Calculated properties

Q: What does DFT-PBE give for orthorhombic NbWO4 (Cmmm) (biaxial ε_∥ = +1.2%, (001) plane)?
A: The density of states N(E) averaged over approximately E_F ± 0.2 eV is 0.511 states/eV per atom, the ΔE vs. the undeformed cell is 5.395 meV atom⁻¹ and the average of the two in-plane principal stresses (tension taken as positive) is 6.080 GPa.

Task: estimate the DFT-PBEsol result for NbMoCN (P3m1) (+1% uniaxial strain along [1-100]).
Answer: density of states N(E) averaged over approximately E_F ± 0.2 eV 0.299 states/eV per atom, ΔE vs. the undeformed cell 1.272 meV atom⁻¹ and uniaxial stress (tension positive) 3.887 GPa